First-principles data

surface reaction Si2H6_ads → SiH3SiH2_ads + H_ads on Mo(321) with 5.4 × 10¹⁴ cm⁻² of preadsorbed Si, in-plane cell area 1.11 nm² / rev-vdW-DF2 (remark: this method missed its lab check on clean surfaces' barriers; a bond is so stretched that an adsorbate may be little more than its pieces) / reverse activation barrier from the separately adsorbed products 0.86 eV
H2 dissociation (H2* → 2 H*) on Rh(211) with 2.2 preadsorbed Cp ligands per nm², in-plane cell area 1.78 nm² / rev-vdW-DF2 (remark: this method missed its lab check on clean surfaces' barriers; the layer rearranges into a higher form than its reference, and a lower one may exist) / reverse activation barrier from the separately adsorbed products 0.98 eV / saddle-point energy with respect to the gaseous reactant 0.00 eV
H loss from adsorbed SiH3Cl to give SiH2Cl* and H* on the Co/Si termination of CoSi(100) in the presence of preadsorbed Si (13.7 atoms nm⁻²), in-plane cell area 1.17 nm² / RPBE//rev-vdW-DF2 / reverse activation barrier from the separately adsorbed products 2.00 eV / saddle-point energy with respect to the gaseous reactant 0.95 eV
reaction Si3H8* → SiH3SiHSiH3* + H* on Si-terminated IrSi(011) (axes b < a < c) precovered with 2.5 CH2CHCH2 per nm², in-plane cell area 1.57 nm² / r²SCAN+rVV10//rev-vdW-DF2 (remark: the same calculation in rev-vdW-DF2 missed its lab check on clean surfaces' barriers; the layer rearranges into a higher form than its reference, and a lower one may exist; an adsorbate has partly split) / reverse activation barrier from the separately adsorbed products 2.51 eV
decomposition of SiH2Cl2* to SiH2Cl* + Cl* over silicon-terminated CoSi2(111) with preadsorbed cobalt (5.4 atoms/nm²), in-plane cell area 1.12 nm² / r²SCAN+rVV10//rev-vdW-DF2 (remark: the same calculation in rev-vdW-DF2 missed its lab check on clean surfaces' barriers; may include the slab's own magnetism; the barrier may be far too high, as the path may not begin at the reactant's lowest pose; the program warned about an electronic state) / reverse activation barrier from the separately adsorbed products 2.35 eV
decomposition of Ir(CO)* to Ir* + CO* on Al/Ir-terminated IrAl(110) pre-dosed with 6.8 Al(CH3) per nm², in-plane cell area 1.02 nm² / r²SCAN+rVV10//rev-vdW-DF2 (remark: the same calculation in rev-vdW-DF2 missed its lab check on clean surfaces' barriers; the layer rearranges into a higher form than its reference, and a lower one may exist; the barrier may be too high, as the path starts above the reactants' lowest state) / reverse activation barrier from the separately adsorbed products 0.84 eV
elementary step RhCl(CO)* → RhCl* + CO* on RhAl(110) (Al/Rh termination) precovered with 4.0 Cl per nm², in-plane cell area 1.01 nm² / r²SCAN+rVV10//rev-vdW-DF2 (remark: the same calculation in rev-vdW-DF2 missed its lab check on clean surfaces' barriers; the barrier may be too high, as the path starts above the reactants' lowest state) / reverse activation barrier from the separately adsorbed products 0.39 eV / transition-state energy relative to that on the clean surface, both referenced to the gas phase 0.54 eV
the reaction Co(CO)(NO)* → Co(NO)* + CO* on Al/Co-terminated CoAl(110) precovered with 11.0 O per nm², 0.91 nm² cell / RPBE//rev-vdW-DF2 (remark: may include the slab's own magnetism; the surface itself rearranges; the layer rearranges into a higher form than its reference, and a lower one may exist; the program warned about an electronic state) / reverse activation barrier from the separately adsorbed products 1.22 eV
the reaction Al(hfac)* → Al* + hfac* on Al-terminated θ-CuAl2(001) precovered with 8.2 F per nm², 1.83 nm² cell, hfac: hexafluoroacetylacetonate / r²SCAN+rVV10//rev-vdW-DF2 (remark: the same calculation in rev-vdW-DF2 missed its lab check on clean surfaces' barriers; the surface itself rearranges; the layer rearranges into a lower form than its reference; an adsorbed state may be short-lived; the barrier may be too high, as the path starts above the reactants' lowest state; the layer rearranges into a higher form than its reference, and a lower one may exist; may include a further rebuilding of the surface) / reverse activation barrier from the separately adsorbed products 1.63 eV
HCHO* → CH2* + O* on Ru(0001) already carrying 5.9 × 10¹⁴ C2H5/cm², in-plane cell area 1.02 nm² / rev-vdW-DF2 (remark: this method missed its lab check on clean surfaces' barriers; the layer rearranges into a higher form than its reference, and a lower one may exist) / reverse activation barrier from the separately adsorbed products 1.98 eV
the reaction SiH2Cl2* → SiHCl2* + H* on Si-terminated NbSi2(10-12) precovered with 3.9 N(CH3)2 per nm², 1.53 nm² cell / rev-vdW-DF2 (remark: this method missed its lab check on clean surfaces' barriers; the surface itself rearranges; the layer rearranges into a higher form than its reference, and a lower one may exist; getting through the layer probably has a higher barrier) / reverse activation barrier from the separately adsorbed products 0.29 eV / saddle-point energy with respect to the gaseous reactant -0.23 eV
Si3H8* → SiH3SiHSiH3* + H* step on Si-terminated NiSi2(111) at a CH2CHCH2 precoverage of 5.2 nm⁻², in-plane cell area 1.15 nm² / RPBE//rev-vdW-DF2 (remark: the surface itself rearranges; the layer has a lower arrangement that the search missed; the layer rearranges into a lower form than its reference; the search may have missed a lower arrangement of the layer; the barrier may be too low, as DFT didn't follow the whole path) / reverse activation barrier from the separately adsorbed products 0.52 eV
dissociation of adsorbed SiH2I2 into adsorbed SiH2I and I on CO-precovered Ni/Si-terminated NiSi(111) (8.6 CO/nm²), in-plane cell area 1.16 nm² / RPBE//rev-vdW-DF2 (remark: the surface itself rearranges; the layer rearranges into a higher form than its reference, and a lower one may exist) / reverse activation barrier from the separately adsorbed products 2.46 eV
splitting of Mo(CH3NCH2)* into Mo* and CH3NCH2* on Si-terminated Mo3Si(110) precovered by 17.7 Si per square nanometre, in-plane cell area 1.35 nm² / r²SCAN+rVV10//rev-vdW-DF2 (remark: the same calculation in rev-vdW-DF2 missed its lab check on clean surfaces' barriers; the surface itself rearranges; an adsorbed state may be short-lived; the barrier may be too high, as the path starts above the reactants' lowest state; the search may have missed a lower arrangement of the layer; only an estimate, as no saddle converged) / reverse activation barrier from the separately adsorbed products 1.83 eV
bond scission in SiHCl3* yielding SiHCl2* + Cl* on Si-terminated TaSi2(10-12) after adsorption of an additional 11.8 Si atoms nm⁻², in-plane cell area 1.53 nm² / RPBE//rev-vdW-DF2 / reverse activation barrier from the separately adsorbed products 2.20 eV / saddle-point energy with respect to the gaseous reactant 1.28 eV